Computed values

[optB86b-vdW on r²SCAN geometries] ruthenium monoaluminide [Pm-3m], germanium replacing ruthenium (Ge_Ru) (remark: not checked against measurements): dissolution energy of Ge with elemental bulk Ge and Ru as reference states = 0.88 eV
[RPBE//r²SCAN+rVV10] anatase TiO2(101) fluorinated to 10.3 F per nm², reaction Ti(CH3)* + 3 F* → Ti vacancy + TiF3(CH3)(g) at a top Ti atom (originally bonded to 4 O and 2 F), 1.16 nm² cell (remark: not checked against measurements; a state may be metastable): energy to desorb the etch product = 1.14 eV
[scalar-relativistic LDA] isolated system of one neutral phosphorus atom and one neutral sulfur atom, lowest electronic state found, relative to the separate atoms (remark: not checked against measurements): interatomic potential at 1.5 Å = -0.701 eV, interatomic potential at 1.6 Å = -3.421 eV, interatomic potential at 1.8 Å = -5.599 eV
[B2GP-PLYP-D3(BJ)//ωB97X-D3(BJ)] gaseous B(CH2tBu)Cl2, name: dichloro(neopentyl)borane: vertical ionization energy = 10.61 eV, adiabatic ionisation potential (AIP) = 9.81 eV
[LC-ωPBE-D3(BJ)/SMD//B3LYP-D4] the aqueous cleavage of the Si-N bond of SiF3-N(SiH3)2 (a cluster model of silicon nitride) by OH⁻ with N(CH3)4⁺, 3 further explicit waters, etchant at 1 mol/L, its parts already together, an alternative to the lowest path found, associative path (remark: this method missed its lab check; rough, as a constrained structure stands in for a saddle; ωB97M-V's Si-N barriers are far below those from measured etch rates): Gibbs free energy of activation ΔG‡ at 25 °C for the greatest climb from the reactants or any previously reached minimum = 83.4 kJ/mol
[r²SCAN+rVV10] a-SiO2 slab with 4.1 surface OH per nm², tricarbonyl(trimethylenemethane)ruthenium adsorbed, 1.45 nm² cell (remark: one patch of a glass that a learned potential made; the reference surface relaxed to a lower form; the slab has a lower form): Δμ per cell on adsorption (positive for positive end outward) = -0.01 e Å, ΔZPE for adsorption = 0.03 eV, ΔS_ads^harm at 250 °C, 1 bar = -185 J/(mol K)
[PBE0-D3(BJ)] the gas-phase reaction HMe-amd → CH3NC(CH3)NCH2 + H2, HMe-amd: N,N'-dimethylacetamidine: TS imaginary mode frequency (absolute value) = 1052 cm^-1, C-H bond length in the transition state (breaking bond) = 1.705 angstrom, N-H bond length in the transition state (breaking bond) = 1.559 angstrom, TS distance of the nascent H–H bond = 0.874 angstrom
[BEEF-vdW on rev-vdW-DF2 geometries] clean Mo(110) single-crystal surface, ordered monolayer of the amine C8H19N (R-NH2 → RNH2*, R = octyl), 4.77 molecules per nm², 1 per cell (remark: not checked against measurements): reaction energy per molecule relative to the uncoated surface and gas-phase molecules (negative = favorable) = -1.22 eV, bare-surface work function Φ_0 = 4.79 eV
[r²SCAN-D4//ωB97X-D3(BJ)] gaseous Ru(EtCp)2, name: bis(ethylcyclopentadienyl)ruthenium (remark: not checked against measurements): adiabatic ionisation potential (AIP) = 6.79 eV
[r²SCAN-D4//ωB97X-D3(BJ)] gas-phase negative ion formation via e⁻ + SeHCl → SeCl + H⁻ (remark: not checked against measurements): thermodynamic threshold energy at 0 K = 2.26 eV
[rev-vdW-DF2] Al(C2H5)2Cp adsorbed on Al/Rh-terminated RhAl(110) (remark: this method missed its lab check): formation energy (against Al(C2H5)2Cp(g)) = -2.58 eV, formation energy with Al(s), CH4(g) and H2(g) as reference states = 6.05 eV
[B3LYP-D4/C-PCM with no outer waters] aqueous [FeCl3(OH)]²⁻, tetrahedral, quintet: oxygen–hydrogen bond length for the most positive hydrogen = 0.969 angstrom, zero-point vibrational energy (ZPVE) = 37.0 kJ/mol, CN(Fe) = 4
[RPBE//rev-vdW-DF2] the reaction SiFCH3* → SiCH3* + F* on Si-terminated hexagonal MoSi2(10-11): activation energy from the adsorbed reactant = 0.44 eV
[PBEsol on HSE06 geometries] HfZrO4 [Pc], Si on Hf's site, polar orthorhombic phase, Hf and Zr in alternate (001) planes, charge +1, spin 1/2, about C1 symmetry, nucleus: Zr with 7 O at 2.10 to 2.22 Å, 2.14 Å from the atom with the most spin: ⁹¹Zr nuclear quadrupole coupling constant (NQCC) = 17.0 MHz, spin-up minus spin-down electron count in the atom's Voronoi cell = -0.007 electrons
[r²SCAN-D4//PBE0-D3(BJ)] the gas-phase reaction La(dmp)3 → La(dmp)2 + dmp, dmp: 3-dimethylaminopropyl (remark: not checked against measurements; the functionals disagree widely): bond dissociation energy at 298 K (as an enthalpy) = 286.2 kJ/mol
[r²SCAN+rVV10] polar tetragonal (P4mm) BaTiO3(001) slab between the (001) faces of two short-circuited platinum electrodes, 17 cation planes thick, ending in TiO2, at -3% biaxial strain, fcc Pt strained to fit the film, abrupt single-domain model, planes counted from the interface that the polarization points away from (remark: not checked against measurements): polar cation–anion offset (out of plane, cation plane no. 7) = 0.22 angstrom, polar cation–anion offset (out of plane, cation plane no. 8) = 0.22 angstrom, polar cation–anion offset (out of plane, cation plane no. 9) = 0.22 angstrom, polar cation–anion offset (out of plane, cation plane no. 10) = 0.22 angstrom, polar cation–anion offset (out of plane, cation plane no. 11) = 0.22 angstrom, polar cation–anion offset (out of plane, cation plane no. 12) = 0.22 angstrom
[DD-PBE0] self-trapped holes (a peroxide at charge +2) in amorphous In-Ga oxide (In:Ga = 1:2), on atoms within a few Å of an O site at the top of the valence band, originally bonded to Ga at 1.87 Å, In at 2.02 Å, In at 2.05 Å, Fermi level at the conduction band minimum, against the perfect film (remark: a learned potential made the glass; not checked against measurements, and a related check on crystals missed; a single hole may be bound too weakly; one site in one model): energy of formation for charge state +1 = 2.56 eV
[RPBE + defect scattering theory] zirconium disilicide [Cmcm], aluminum replacing silicon (Al_Si), the 4c Si site whose nearest neighbor is Si at 2.39 Å (remark: not checked against measurements): average residual resistivity per at.% over crystal directions, dilute limit = 3.33 μΩ cm per at.%
[ωB97M(2)//PBE0-D3(BJ)] gas-phase reaction WCl4(OiPr)2 → WCl3(OiPr)2 + Cl (remark: the functionals disagree widely): bond dissociation energy at 298 K (as an enthalpy) = 260.9 kJ/mol
[binary-encounter-Bethe (BEB) theory on Hartree-Fock orbitals with an ωB97M-V threshold] gaseous SnBrI, name: bromoiodotin (remark: not checked against measurements): total electron ionization cross section at 70 eV = 13.3 Å², total electron ionization cross section at 100 eV = 12.1 Å², total electron ionization cross section at 200 eV = 8.68 Å², total electron ionization cross section at 500 eV = 4.72 Å², total electron ionization cross section at 1000 eV = 2.77 Å²
[r²SCAN with a full core hole] amorphous oxide with a metal composition of In:Ga:Zn = 1:3:6, O atom (neighbours Ga at 1.76 Å (which has 3 O), In at 2.08 Å (5 O), Zn at 2.11 Å (4 O); 3.23 Å from the defect) at an O vacancy (charge +2; the missing O was bonded to 2 Ga and 2 Zn; nearest metals Zn at 2.4 Å, Ga at 2.4 Å, Zn at 2.5 Å, Ga at 3.0 Å and Zn at 3.1 Å), 1 eV broadening, energy scale calibrated to ZnO's measured peak (remark: such values missed their lab check; a learned potential made the glass): O K-edge absorption onset at a cross section of 0.25 Mb = 530.95 eV, centre of gravity of the oxygen K-edge X-ray absorption spectrum over 528–548 eV = 538.41 eV, E_peak (O K-edge XAS, peak 1 of 4) = 532.6 eV, energy of the 2nd of 4 peaks in the O K-edge XANES = 535.0 eV, photon energy at the 3rd of 4 O K-edge absorption maxima = 540.9 eV, location of the 4th of 4 maxima in the O K-edge absorption cross-section = 545.1 eV
[r²SCAN] Ga vacancy decorated with 2 H near the a-SiO2/a-InGaZnO4 heterointerface, 2.6 Å into the amorphous InGaZnO4 from interface 1 (remark: one site in one model; includes a wider rearrangement of the stack; not checked against measurements): binding energy of 2 H relative to free atoms (positive = bound), in charge state +1 before and after = 9.99 eV, binding energy of 2 H relative to free atoms (positive = bound), in charge state -1 before and after = 9.78 eV, energy required to remove 2 H as free atoms, with E_F at the mid-gap of amorphous InGaZnO4 = 9.69 eV, E_bind(2 H) referenced to free atoms, positive for binding, at E_F = E_C of a-InGaZnO4 = 8.18 eV
[r²SCAN] amorphous oxide with a metal composition of In:Ga:Zn = 2:2:1, O atom (bonded to 1 In, 1 Ga and 1 Zn; 2.09 Å from the defect) at interstitial H (charge -1; as a hydroxyl; nearest metals Ga at 2.7 Å, Zn at 2.7 Å, In at 2.9 Å, In at 2.9 Å and In at 3.1 Å) (remark: such values missed their lab check; a learned potential made the glass; metals trap two of the electrons, and in HSE06 such forms are almost never as stable as charge +1): ¹⁷O quadrupolar coupling constant C_Q = 4.83 MHz, asymmetry parameter η of the electric field gradient tensor = 0.29
[r²SCAN+rVV10] bare NiAl (110) substrate, surface Al atom (bonded to 6 Ni and 4 Al, and to O of the adsorbate; 0.1 Å above the adsorbate-free surface's top heavy atom) beside intact adsorbed H2O2, coverage 1.08 per nm² (remark: at best metastable, as a reacted form is lower): shortest Al–Ni bond = 2.49 angstrom, largest bond length d(Al–Ni) = 2.63 angstrom, Al-Al bond length (min) = 2.86 angstrom, longest Al–Al bond = 3.00 angstrom, length of the Al-O bond to the adsorbed species = 2.02 angstrom
[B2GP-PLYP-D3(BJ)//ωB97X-D3(BJ)] gas-phase dissociative ionization e⁻ + Mo(NMe2) → Mo⁺ + NMe2 + 2 e⁻ (remark: not checked against measurements): thermodynamic threshold energy at 0 K = 9.30 eV
[transition-state theory on HSE06-D3(BJ)//r²SCAN+rVV10] a-Si3N4 with an areal density of 4.3 per nm² for NH2 and 4.3 per nm² for NH, bis(ethylcyclopentadienyl)ruthenium adsorbed on a full inhibitor layer of 1,2,4-triazole (bound by triazole + NH2* → C2H2N3* + NH3; 3.4 per nm²), 1.16 nm² cell, gas at 10 Pa (remark: not checked against measurements; one patch of a glass that a learned potential made; the slab has a lower form; with estimated vibrations): common logarithm of the fraction of sites occupied by the intact molecule at equilibrium at 250 °C, disregarding reactions = -6.1
[GGA-PBEsol] platinum [Fm-3m], kink in the A step (close-packed, with a square microfacet) on the (111) surface, unreconstructed, from the vicinal (15 13 23) surface with kinks 12.5 Å apart and terraces 9.1 Å wide (remark: the same calculation in r2SCAN+rVV10 missed its lab check; not converged with the slab's thickness or the k-mesh): kink creation energy = 194 meV, average distance between independent, thermally generated kinks as estimated at 25 °C = 270 nm, average distance between independent, thermally generated kinks as estimated at 200 °C = 17 nm, average distance between independent, thermally generated kinks as estimated at 400 °C = 4.2 nm
[GGA-PBEsol] orthorhombic molybdenum hemicarbide, r2SCAN structure, axes a < c < b: ballistic conductance per unit area across the (111) plane = 0.731 ×10¹⁵ S/m²
[rev-vdW-DF2] W(110) with adsorbed BCl2 (remark: some starts fell apart, so it may be short-lived): shortest adsorbate-to-substrate Cl–W bond distance = 2.59 angstrom, shortest adsorbate-to-substrate B–W bond distance = 2.21 angstrom, maximum Cl-B bond length within the adsorbate = 1.94 angstrom
[PBE0-D3(BJ)//ωB97X-D3(BJ)] gas-phase bond fission of SOF2 yielding SF2 + O (remark: not checked against measurements): bond dissociation energy at 0 K = 5.52 eV
[r²SCAN] La-substituted wurtzite Al0.75Sc0.25N (12.5% cation-site substitution), stress-free, one quasi-random Al30Sc12La6N48 cell: longitudinal wave velocity along the c axis at constant electric displacement = 7.95 km/s
[PBEsol on rescaled r²SCAN geometries] zirconium(III) nitride [Fm-3m], free-standing 0.69 nm thick (100) film, 3 atomic layers: density of states at the Fermi level = 0.336 states/(eV atom)